Simulation summary

When GdMnO3 in Pnma is calculated with r2SCAN (on a learned potential's structures, which DFT didn't relax again where its forces were small, with any size correction from that potential's own relaxations) (remark: here with no correction for the supercell's size), the migration energy for vacancy-mediated O diffusion along the most favorable pathway is 0.85 eV. We ran r2SCAN+U on Cu3VO6 in Cmc21 and found that its largest atomic magnetic moment is 0.70 μ_B, its net magnetization is 0.00 T and its energetic preference for ferromagnetism over the lowest-lying alternative ordering is -1 meV per magnetic atom. We ran HSE06 hybrid DFT on rhombohedral Y₂C₃N₆ in #167 and found that its volume is 16.2 Å3/atom. When trigonal GaBiTeO₆ in #149 is calculated with r2SCAN meta-GGA, the ρ_calc is 7.21 g/cm3, the formation energy ΔE_cp relative to the most competing phases is -19 meV/atom and the cohesive energy per atom is 4.20 eV per atom.